crystal	space group	theory	result
Rb₂CaCd₂O₄	C2/m, #12	DFT-PBEsol	G_Hill 26.50 GPa; Young's modulus E in the Hill approximation 67.34 GPa; isotropic Poisson ratio (VRH) 0.270; longitudinal acoustic velocity (polycrystalline average) 4.104 km s⁻¹; transverse sound velocity vt of the polycrystalline aggregate 2.303 km s⁻¹
GaBrI2	P-1	SevenNet-0+D3(BJ) (machine-learned potential)	G_Hill 4.15 GPa; Young's modulus E in the Hill approximation 10.87 GPa; isotropic Poisson ratio (VRH) 0.308
BaSrMg₄	Imm2, #44	PET-OMat-S (machine-learned potential)	G_Hill 7.46 GPa; Young's modulus E in the Hill approximation 19.73 GPa; isotropic Poisson ratio (VRH) 0.323; longitudinal acoustic velocity (polycrystalline average) 3.335 km s⁻¹; transverse sound velocity vt of the polycrystalline aggregate 1.706 km s⁻¹; Debye temperature derived from elastic moduli 174.3 K
CsAlH4	F-43m	DFT (LDA)	G_Hill 7.29 GPa; Young's modulus E in the Hill approximation 18.20 GPa; elastic stiffness constant C11 31.76 GPa; elastic stiffness constant C12 2.23 GPa; elastic stiffness constant C44 4.35 GPa
SrPbHf₂S₄O₂	Imm2, #44	DFT-r2SCAN	G_Hill 39.84 GPa; Young's modulus E in the Hill approximation 102.7 GPa; highest Γ-point phonon frequency of the simulation cell 734.6 cm^-1; isotropic Poisson ratio (VRH) 0.288; longitudinal acoustic velocity (polycrystalline average) 4.535 km s⁻¹; transverse sound velocity vt of the polycrystalline aggregate 2.474 km s⁻¹
BaZnOSe	Cmcm	PET-MAD-S 1.6+D3(BJ) (machine-learned potential)	G_Hill 39.71 GPa; Young's modulus E in the Hill approximation 97.88 GPa; isotropic Poisson ratio (VRH) 0.233; longitudinal acoustic velocity (polycrystalline average) 4.340 km s⁻¹; transverse sound velocity vt of the polycrystalline aggregate 2.562 km s⁻¹; Debye temperature derived from elastic moduli 309.1 K
Zr3C2N	P-3m1	MACE-MPA-0 (machine-learned potential)	G_Hill 182.7 GPa; Young's modulus E in the Hill approximation 445.4 GPa; elastic stiffness constant C11 508.4 GPa; elastic stiffness constant C12 145.2 GPa; elastic stiffness constant C13 145.9 GPa; elastic stiffness constant C33 488.4 GPa
Pb₂AlNbO₆	P4/mmm, #123	MACE-MPA-0 (machine-learned potential)	G_Hill 91.25 GPa; Young's modulus E in the Hill approximation 231.4 GPa; elastic stiffness constant C11 293.7 GPa; elastic stiffness constant C12 104.6 GPa; elastic stiffness constant C13 113.7 GPa; elastic stiffness constant C33 247.8 GPa